First-principles data

Q: What does r²SCAN+rVV10 give for LaAuBi2 [P4/nmm]?
A: The bulk modulus is 66 GPa.

Q: What does r²SCAN+U give for Mn7Ti(PO4)12 [P1]?
A: The electrons per atom (filled shells, O 2p) is 4.9 and the band centre from the Fermi level (filled shells, O 2p) is -2.95 eV.

Task: estimate the DFT-r2SCAN result for Na2ZnSi2S6 [Cc].
Answer: mean Bader basin volume (Na) 10.4 Å³, mean Bader basin volume (Zn) 13.0 Å³, mean Bader basin volume (Si) 5.7 Å³ and mean Bader basin volume (S) 33.4 Å³

Q: What does DFT-r2SCAN give for YAu4In [P4/mmm]?
A: The states at the Fermi level per eV per atom of its element (Y 4d) is 0.57, the states at the Fermi level per eV per atom of its element (Au 5d) is 0.060, the states at the Fermi level per eV per atom of its element (In 5s) is 0.21 and the states at the Fermi level per eV per atom of its element (In 5p) is 0.29.